- SnGeSSe3 (No. 156): r2SCAN+D3(BJ) formation energy -0.32 eV per atom
- LiSrCrF6 (No. 163): PBE+U formation energy -3.52 eV per atom
- YInH6O6 (P-6): DFT-PBE (remark: doubtful: it includes the strain energy of another functional's geometry) formation energy -1.50 eV per atom
- Ba2NiB6O12 (No. 148): DFT-PBEsol formation energy -2.48 eV per atom
- SnPb3Br8 (No. 187): DFT (LDA) formation energy -1.02 eV per atom
- GeSi5N8 (No. 82): DFT-PBE (remark: doubtful: it includes the strain energy of another functional's geometry) formation energy -0.86 eV per atom
- HfZrSi2O8 (I-4m2): DFT (r2SCAN) (remark: doubtful: it includes the strain energy of another functional's geometry) formation energy -3.50 eV per atom
- WC-type TaC: DFT-PBEsol formation energy -0.25 eV per atom [observed: TaC (Fm-3m): formation enthalpy = -143.09 kJ/mol (298 K)]
- In3B5N8 (No. 25): rev-vdW-DF2 formation energy -0.21 eV per atom
- LiCuMn4S8 (No. 216): DFT-PBEsol formation energy -0.71 eV per atom
- MgSiN2 (No. 166): DFT-PBEsol formation energy -1.11 eV per atom
- TiSiC2 (No. 156): DFT (LDA) formation energy -0.12 eV per atom